DFT results

| compound | symmetry | theory | remark | result |
|---|---|---|---|---|
| C2H5K2NO5S2 | No. 14 | HSE06 | - | computed direct gap E_g^dir 5.64 eV; bandgap calculated with spin–orbit coupling (SOC) 5.59 eV |
| ZrAl8C7 | No. 166 | HSE06 | - | computed direct gap E_g^dir 1.04 eV; bandgap calculated with spin–orbit coupling (SOC) 0.30 eV; computed smallest direct gap including spin–orbit coupling (SOC) 1.04 eV |
| Ra2SmReO6 | Fm-3m | HSE06 | 4f levels left out | computed direct gap E_g^dir 1.04 eV |
| RbCr(SO4)2 | No. 147 | HSE06 | - | computed direct gap E_g^dir 5.04 eV |